Computed values

According to r²SCAN, cubic ZrP2O7 in #205 has a pressure derivative of the band gap of 55.2 meV/GPa, a computed derivative of the band gap with respect to ln V of -7.63 eV, a computed hydrostatic deformation potential of the lowest direct gap (dE/d ln V) of -7.45 eV and a B of 138 GPa. When it is measured, the bulk modulus is 60 GPa (ceramic, about 96% dense, pressureless sintered).
According to r²SCAN, LiThF5 in I41/a has a pressure derivative of the band gap of 43.2 meV/GPa, a computed derivative of the band gap with respect to ln V of -3.56 eV, a computed hydrostatic deformation potential of the lowest direct gap (dE/d ln V) of -3.40 eV and a B of 82.6 GPa.
At the r²SCAN+U level, AgCuCr2O4 in P-6m2 shows a pressure derivative of the band gap of 11.0 meV/GPa, a computed derivative of the band gap with respect to ln V of -1.72 eV, a computed hydrostatic deformation potential of the lowest direct gap (dE/d ln V) of -2.59 eV, a slope of ln(magnetic moment) vs. ln(volume) of 0.25 and a B of 157 GPa.
According to r²SCAN, low-temperature monoclinic BaBiO3 in P21/c has a pressure derivative of the band gap of 0.9 meV/GPa, a computed derivative of the band gap with respect to ln V of -0.10 eV, a computed hydrostatic deformation potential of the lowest direct gap (dE/d ln V) of -1.18 eV and a B of 118 GPa. Measurements on BaBiO3 (C2/m) find a bulk modulus of 157 GPa (high-pressure X-ray diffraction).
At the r²SCAN+rVV10 level, vacancy-ordered double perovskite Cs2PtCl6 in #225 shows a pressure derivative of the band gap of -109 meV/GPa, a computed derivative of the band gap with respect to ln V of 1.76 eV, a computed hydrostatic deformation potential of the lowest direct gap (dE/d ln V) of 1.76 eV and a B of 16.1 GPa.
According to r²SCAN, MoO3 (molybdenum oxide) in #7 has a pressure derivative of the band gap of 35.3 meV/GPa, a computed derivative of the band gap with respect to ln V of -1.14 eV, a computed hydrostatic deformation potential of the lowest direct gap (dE/d ln V) of -1.26 eV and a B of 32.2 GPa.
At the r²SCAN+U+rVV10 level, C4H6FeO6 in #19 shows a pressure derivative of the band gap of -32.4 meV/GPa, a computed derivative of the band gap with respect to ln V of 1.15 eV, a computed hydrostatic deformation potential of the lowest direct gap (dE/d ln V) of 1.09 eV, a slope of ln(magnetic moment) vs. ln(volume) of 0.00 and a B of 35.4 GPa.
At the r²SCAN+U level, Sr2YAlCr2O7 in Ima2 shows a pressure derivative of the band gap of -15.8 meV/GPa, a computed derivative of the band gap with respect to ln V of 1.72 eV, a computed hydrostatic deformation potential of the lowest direct gap (dE/d ln V) of 1.63 eV, a slope of ln(magnetic moment) vs. ln(volume) of 0.43 and a B of 109 GPa.
According to r²SCAN+rVV10, K2Cu(C2O4)2·4H2O in P21/c has a pressure derivative of the band gap of 7.5 meV/GPa, a computed derivative of the band gap with respect to ln V of -0.18 eV, a computed hydrostatic deformation potential of the lowest direct gap (dE/d ln V) of 0.71 eV and a B of 23.7 GPa.
At the r²SCAN level, PbZr3O8 (lead zirconium oxide) in #121 shows a pressure derivative of the band gap of 14.3 meV/GPa, a computed derivative of the band gap with respect to ln V of -2.49 eV, a computed hydrostatic deformation potential of the lowest direct gap (dE/d ln V) of -3.11 eV and a B of 173 GPa.
According to r²SCAN, Na3FeSe3 (sodium iron selenide) in #14 has a pressure derivative of the band gap of -38.8 meV/GPa, a computed derivative of the band gap with respect to ln V of 0.95 eV, a computed hydrostatic deformation potential of the lowest direct gap (dE/d ln V) of 0.75 eV, a slope of ln(magnetic moment) vs. ln(volume) of 0.05 and a B of 24.5 GPa.
According to r²SCAN+rVV10, AlPSe4 in #112 has a pressure derivative of the band gap of -186 meV/GPa, a computed derivative of the band gap with respect to ln V of 3.21 eV, a computed hydrostatic deformation potential of the lowest direct gap (dE/d ln V) of 4.97 eV and a B of 17.2 GPa.
According to r²SCAN+rVV10, LiI (lithium iodide) in #225 has a pressure derivative of the band gap of 4.1 meV/GPa, a computed derivative of the band gap with respect to ln V of -0.09 eV, a computed hydrostatic deformation potential of the lowest direct gap (dE/d ln V) of -4.71 eV and a B of 22.7 GPa. Experiment gives it a bulk modulus of 17.1 GPa (NaCl structure, 298 K, adiabatic).
According to r²SCAN+rVV10, α-ZrNCl in #59 has a pressure derivative of the band gap of -3.1 meV/GPa, a computed derivative of the band gap with respect to ln V of 0.08 eV, a computed hydrostatic deformation potential of the lowest direct gap (dE/d ln V) of 0.08 eV and a B of 26.8 GPa.
According to r²SCAN+U, K2NiF4-type Pr2NiO4 (remark: 4f levels left out; 4f moments left out) has a pressure derivative of the band gap of -35.1 meV/GPa, a computed derivative of the band gap with respect to ln V of 5.86 eV, a computed hydrostatic deformation potential of the lowest direct gap (dE/d ln V) of 4.64 eV, a slope of ln(magnetic moment) vs. ln(volume) of 0.11 and a B of 167 GPa.
At the r²SCAN level, Zn2Ta2O7 in C2/m shows a pressure derivative of the band gap of -4.6 meV/GPa, a computed derivative of the band gap with respect to ln V of 0.52 eV, a computed hydrostatic deformation potential of the lowest direct gap (dE/d ln V) of 0.18 eV and a B of 114 GPa.
According to r²SCAN+U, YMnFeO5 (yttrium manganese iron oxide) in #55 has a pressure derivative of the band gap of 0.9 meV/GPa, a computed derivative of the band gap with respect to ln V of -0.17 eV, a computed hydrostatic deformation potential of the lowest direct gap (dE/d ln V) of 2.92 eV, a slope of ln(magnetic moment) vs. ln(volume) of 0.25 and a B of 178 GPa.
According to r²SCAN+U, CoGe2F6 in #15 has a pressure derivative of the band gap of -22.5 meV/GPa, a computed derivative of the band gap with respect to ln V of 0.49 eV, a computed hydrostatic deformation potential of the lowest direct gap (dE/d ln V) of 0.58 eV, a slope of ln(magnetic moment) vs. ln(volume) of 0.00 and a B of 21.6 GPa.
At the r²SCAN+rVV10 level, Ca2SnS4 (calcium tin sulfide) in #65 shows a pressure derivative of the band gap of 12.9 meV/GPa, a computed derivative of the band gap with respect to ln V of -0.61 eV, a computed hydrostatic deformation potential of the lowest direct gap (dE/d ln V) of -0.61 eV and a B of 47.2 GPa.
According to r²SCAN, BaCaSi (barium calcium silicide) in #129 has a pressure derivative of the band gap of -74.1 meV/GPa, a computed derivative of the band gap with respect to ln V of 2.37 eV, a computed hydrostatic deformation potential of the lowest direct gap (dE/d ln V) of 2.37 eV and a B of 32.0 GPa.
According to r²SCAN+rVV10, Ba4In2Se2S5 in #127 has a pressure derivative of the band gap of -12.1 meV/GPa, a computed derivative of the band gap with respect to ln V of 0.46 eV, a computed hydrostatic deformation potential of the lowest direct gap (dE/d ln V) of 0.51 eV and a B of 38.4 GPa.
At the r²SCAN+rVV10 level, Cs2HgCl4 (cesium mercury chloride) in #62 shows a pressure derivative of the band gap of -70.6 meV/GPa, a computed derivative of the band gap with respect to ln V of 0.89 eV, a computed hydrostatic deformation potential of the lowest direct gap (dE/d ln V) of 0.89 eV and a B of 12.6 GPa.
According to r²SCAN+rVV10, C5H6N2OS in P21/c has a pressure derivative of the band gap of -88.4 meV/GPa, a computed derivative of the band gap with respect to ln V of 1.29 eV, a computed hydrostatic deformation potential of the lowest direct gap (dE/d ln V) of 0.74 eV and a B of 14.6 GPa.
According to r²SCAN, Ba2Cu2HfS5 (barium copper hafnium sulfide) in #12 has a pressure derivative of the band gap of -36.7 meV/GPa, a computed derivative of the band gap with respect to ln V of 2.19 eV, a computed hydrostatic deformation potential of the lowest direct gap (dE/d ln V) of 1.69 eV and a B of 59.8 GPa.